Computed values

## RbCdCrBr6 (P312)
r²SCAN+U+rVV10 results
hole mass (in the ab plane): 4.7 m_e
hole mass (along c): 33 m_e

## C₁₅H₁₅FN₂OS (Cc)
r²SCAN+rVV10 results
hole mass (at 3° from the normal to the ab plane): 1.2 m_e
hole mass (at 3° from a): 2.2 m_e

## Ba3SrBi2O9 (P-3m1)
r2SCAN results
hole mass (in the ab plane): 2.4 m_e
hole mass (along c): 3.0 m_e

## I₄KLiMn (I4̄)
r²SCAN+U+rVV10 results
hole mass (in the ab plane): 17 m_e
hole mass (along c): 10 m_e

## C₄H₄B₂N₂₀ (P1̄)
r²SCAN+rVV10 results
hole mass (at 10° from [11−1]): 11 m_e
hole mass (at 8° from [101]): 24 m_e
hole mass (at 20° from [1−10]): 49 m_e

## ordered Sn₀.₅Si₀.₅F₃ (C2/c)
r2SCAN results
hole mass (at 3° from a): 1.4 m_e
hole mass (at 3° from the normal to the ab plane): 8.2 m_e
hole mass (along b): 11 m_e

## sodium hexahydroxyplatinate(IV) (P3̄)
r²SCAN+rVV10 results
hole mass (in the ab plane): 5.9 m_e
hole mass (along c): 2.0 m_e

## cesium hexafluorozirconate (P3̄m1)
r2SCAN results
hole mass (in the ab plane): 30 m_e
hole mass (along c): 27 m_e

## C13H12AlCl3N2 (P-1)
r²SCAN+rVV10 results
hole mass (at 5° from a): 10 m_e
hole mass (at 7° from the normal to the ac plane): 25 m_e

## Ag₂F₇Hg₂K (Imm2)
r2SCAN results
hole mass (along a): 11 m_e

## In₂Se₃Si (P1̄)
r²SCAN+rVV10 results
hole mass (at 17° from b): 0.25 m_e
hole mass (at 20° from [111]): 0.34 m_e
hole mass (at 26° from [10−1]): 1.9 m_e

## V2CoIrGe2 (Pm)
r2SCAN results
hole mass (at 2° from a): 1.4 m_e
hole mass (along b): 1.5 m_e
hole mass (at 2° from the normal to the ab plane): 2.9 m_e